First-principles data

Crystal	Symmetry	Case	Functional	Remark	Formation energy [eV/atom]	expt.
KBaAs	F-43m	-	DFT-PBEsol	-	-0.76	-
orthorhombic RuF2Br2	Cmmm	-	RPA@r2SCAN	not the ground state; doubtful: it includes the strain energy of another functional's geometry	-1.03	-
tetragonal ScNbBi	I4/mmm	-	DFT-PBEsol	-	-0.39	-
Fe7Pd9	I4/mmm	-	hybrid DFT (HSE06)	not the ground state	-0.40	-
Rb4CdZnSn2	C2/m	-	optB86b-vdW	doubtful: it includes the strain energy of another functional's geometry	-0.23	-
Ti3S5Se	P3m1	-	r2SCAN+D3(BJ)	-	-1.37	-
tetragonal HfTaZr	P4/nmm	-	DFT (r2SCAN)	-	0.18	-
orthorhombic WCo5PtAl	Amm2	-	DFT (LDA)	doubtful: it includes the strain energy of another functional's geometry	-0.19	-
TaCrGe	P-62m	-	DFT (r2SCAN)	-	-0.18	-
Al8P5As3	Amm2	-	hybrid DFT (HSE06)	-	-0.69	-
orthorhombic HfRh	Pmma	-	PET-OMAD-S (machine-learned potential)	doubtful: it relaxed to a cell whose proportions differ from the given one's by over 8%	-0.84	HfRh (phase not stated): formation enthalpy -191.6 kJ/mol, or -0.9929 eV/atom (standard enthalpy, calorimetry at 1400 K, high-temperature mixing calorimetry)
orthorhombic Sc3GaO	Pmmm	-	hybrid DFT (HSE06)	-	-1.50	-
ZrNbHg6	Amm2	-	SOGGA	doubtful: it includes the strain energy of another functional's geometry	-0.05	-
monoclinic Ti2Ta2Nb2C3	C2/m	-	MACE-MPA-0 (machine-learned potential)	-	-0.61	-
monoclinic VPdTe4	Cm	-	hybrid DFT (HSE06)	doubtful: it includes the strain energy of another functional's geometry	-0.44	-
monoclinic Nb10PdPt	C2/m	-	DFT-PBEsol	-	-0.18	-
trigonal BaNiBiO6	P312	-	DFT (r2SCAN)	-	-1.29	-
rhombohedral Ti4WC2N3	R3m	-	DFT-PBEsol	-	-1.19	-
Zr2PtCo	P21/m	-	DFT (r2SCAN)	-	-0.71	-
monoclinic C2H6Mg	P21/c	-	r2SCAN+D3(BJ)	-	-0.11	-
orthorhombic Cr4FeIr4	Imm2	-	mBEEF	doubtful: it includes the strain energy of another functional's geometry	0.13	-
monoclinic Ba2SrCaS4	P2/m	-	hybrid DFT (HSE06)	-	-2.26	-
monoclinic Sn2Cd4Se3Te3	Cm	-	optB88-vdW	doubtful: it includes the strain energy of another functional's geometry	-0.35	-
orthorhombic Fe3Co3PdNi5	Pmm2	-	DFT (r2SCAN)	doubtful: it includes the strain energy of another functional's geometry	-0.08	-
Mg4S2SeTe	P3m1	-	DFT (LDA)	-	-1.25	-
SrMnZnSb	P4/nmm	-	DFT-PBEsol	not the ground state	-0.15	-
tetragonal Cs2TcFCl5	I4mm	-	DFT (r2SCAN)	-	-1.72	-
cubic Ru3GaC	Pm-3m	-	MACE-MPA-0 (machine-learned potential)	-	0.06	-
orthorhombic Hf6Co4Si3Ge3	Amm2	-	r2SCAN+rVV10	doubtful: it includes the strain energy of another functional's geometry	-0.74	-
monoclinic SnGe2SeTe2	Cm	-	PET-OMat-S (machine-learned potential)	-	-0.21	-
orthorhombic BaMgAu2Zn	F222	F222 configuration	DFT (r2SCAN)	-	-0.61	-
trigonal strontium arsenide	P-3m1	-	DFT-PBEsol	-	-1.10	Sr3As2 (phase not stated): formation enthalpy -147.3 kcal/mol (298 K)